DFT results

The reaction Hf(OiPr)4 → C12H27HfO4* + H* (by C-H scission, on the surface's metal atoms; Hf(OiPr)4 = tetraisopropoxohafnium) on pristine TiN(100) (A = 1.78 nm², P = 10 Pa) was studied in transition-state theory on optB88-vdW//r2SCAN+rVV10 (remark: r2SCAN+rVV10 missed its lab check on sticking probabilities), where its Arrhenius activation energy of the reaction from the adsorbed state (250 °C) equals 1.69 eV, its log10 of the rate constant of the reaction from the adsorbed state in s⁻¹ (250 °C) equals -3.8, its log10 of the reverse rate constant in s⁻¹ (250 °C) equals 3.5 and its log10 of the reaction probability per collision (250 °C) equals 0.0.